compound, symmetry, case, theory, remark, result
orthorhombic Y3Co13Al2, "Cmmm, #65", -, r²SCAN, -, net spin moment 0.00 μB/atom
orthorhombic Mo5NiP2, "Pmmn, #59", -, r2SCAN+rVV10, -, calculated Eg 0.00 eV
Pd2S, I41/a, -, r2SCAN+rVV10, -, V/N 15.5 Å3/atom
tetragonal BaV3Au, "P4/nmm, #129", -, r²SCAN, -, maximum local moment m_max 1.84 μB; magnetization 0.00 T; magnitude of the spin polarization at the Fermi level 0.00 %
monoclinic YTi7O12, "C2/c, #15", -, r2SCAN+U, -, ρ_calc 4.45 g cm⁻³; E_hull (compound itself excluded from the hull) 41 meV/atom
Ni2MoO5, P-1, -, r2SCAN+U, -, V/N 10.5 Å3/atom
orthorhombic ScNbF7, "Cmmm, #65", -, r2SCAN+rVV10, -, V/N 15.6 Å3/atom
tetragonal Nb2CoPd5, "P-4m2, #115", "double counting: fixed, bands: r2scan, kelvin: 600", "r2SCAN+DMFT at 600 K with a fixed double counting, paramagnetic", -, gap in the paramagnetic DMFT spectral function 0.0 eV; correlation-induced mass enhancement calculated with DMFT 1.27; electronic specific heat coefficient γ per formula unit from dynamical mean-field theory 12.9 mJ/(mol K²); largest persistent on-site moment along one axis in the paramagnetic DMFT solution 0.32 μB; largest instantaneous local magnetic moment along one axis from DMFT 1.73 μB
orthorhombic Sc2VON2, "Immm, #71", -, the RPA on formation and cohesion (on r2SCAN's orbitals), -, random-phase-approximation (RPA) formation energy -2.15 eV/atom
orthorhombic NiPdB, "Pmn21, #31", -, r²SCAN, -, ρ_calc 8.75 g cm⁻³; E_hull (compound itself excluded from the hull) 117 meV/atom; cohesion energy 5.15 eV/atom; Fermi-level density of states 0.33 per eV per atom
orthorhombic MnFeRuO6, "Pmn21, #31", -, r2SCAN+U, -, maximum local moment m_max 3.84 μB; magnetization 0.00 T; magnitude of the spin polarization at the Fermi level 0.00 %; E(lowest non-FM order) − E(FM) -7 meV per magnetic atom
monoclinic Al2B, "P21/c, #14", -, r²SCAN, -, ρ_calc 2.70 g cm⁻³; E_hull (compound itself excluded from the hull) 17 meV/atom; cohesion energy 4.47 eV/atom; Fermi-level density of states 0.08 per eV per atom
orthorhombic ZrReN2(101) surface, "Pnma, #62", -, PBEsol, -, surface formation energy 1.61 J/m2
orthorhombic Li2HgSnSe4, "Pmn21, #31", -, r2SCAN+rVV10, -, shear modulus μ 13 GPa; Young modulus 34 GPa
Ni4FeGeO8, R3m, -, r2SCAN+U, -, net spin moment 0.14 μB/atom
orthorhombic LiCaSb, "Pnma, #62", -, r2SCAN+rVV10, -, V/N 24.2 Å3/atom
hexagonal Cr3Co27Pt10, "P-6m2, #187", -, r²SCAN, -, ρ_calc 12.58 g cm⁻³; E_hull (compound itself excluded from the hull) 59 meV/atom; cohesion energy 4.97 eV/atom; Fermi-level density of states 0.51 per eV per atom
Cu4(SO4)Se, I-4, -, r2SCAN+rVV10, -, ρ_calc 4.80 g cm⁻³; E_hull (compound itself excluded from the hull) 139 meV/atom; cohesion energy 4.04 eV/atom
tetragonal Be4SiO3N2, "I-4m2, #119", -, r²SCAN, -, ρ_calc 3.12 g cm⁻³; E_hull (compound itself excluded from the hull) 32 meV/atom; cohesion energy 6.11 eV/atom
orthorhombic SrZrSi, "Pmmn, #59", -, r²SCAN, -, V/N 28.5 Å3/atom
monoclinic Ag2SbXeF11, "C2/c, #15", -, a study of an altermagnet's splitting in HSE06 (with r2SCAN+rVV10's k-mesh correction), from a coarse k-mesh, HSE06 mean altermagnetic band splitting 0.181 eV
tetragonal ZnNiO2, "I41/amd, #141", -, HSE06, -, V/N 9.4 Å3/atom
trigonal MgGe2Bi2, "P3, #143", -, r2SCAN+rVV10, -, V/N 28.2 Å3/atom
tetragonal ZrMnP2S, "I4/mmm, #139", -, r2SCAN+rVV10, -, ρ_calc 4.65 g cm⁻³; E_hull (compound itself excluded from the hull) 154 meV/atom; cohesion energy 4.91 eV/atom; Fermi-level density of states 0.22 per eV per atom